Calculated properties

S guest atoms at the symmetric (11-22)[1-100] tilt boundary of hcp Ru, dopant on Ru site, 1.06 dopant atoms/nm² / DFT (r2SCAN) / shortest S-Ru contact 2.33 angstrom / Bader charge of the S solute -0.57 e / grain boundary expansion relative to the clean boundary, measured along the boundary normal -0.01 angstrom